DFT results

Hf4VN4 (110) surface in I4/m, tetragonal, 14.6 Å thick film; DFT-PBEsol; surface energy σ 2.98 J/m2
Y2InN (001) surface in Cmcm, orthorhombic, 12.0 Å thick film; DFT (LDA) (remark: doubtful: it includes the strain energy of another functional's geometry); surface energy σ 1.27 J/m2
TiW2NbO8 (100) surface in Cmmm, orthorhombic, 10.1 Å thick film; DFT (r2SCAN); surface energy σ 1.28 J/m2
CaTaN2 (11-20) surface in R-3m, rhombohedral, 9.4 Å thick film; DFT-PBEsol; surface energy σ 2.05 J/m2
GaAlBAs3 (010) surface in Cm, monoclinic, 3.8 Å thick film; DFT-PBEsol; surface energy σ 0.62 J/m2
CaAl4 (100) surface in I4/mmm, tetragonal, 4.3 Å thick film; DFT-PBEsol; surface energy σ 0.97 J/m2
TaRh2Ni in I4/mmm, (100) surface, 5.8 Å film; mBEEF (remark: doubtful: it includes the strain energy of another functional's geometry); surface energy σ 2.51 J/m2
V3SiC (001) surface in Pnma, orthorhombic, 16.7 Å thick film; hybrid DFT (HSE06) (remark: doubtful: it includes the strain energy of another functional's geometry); surface energy σ 2.87 J/m2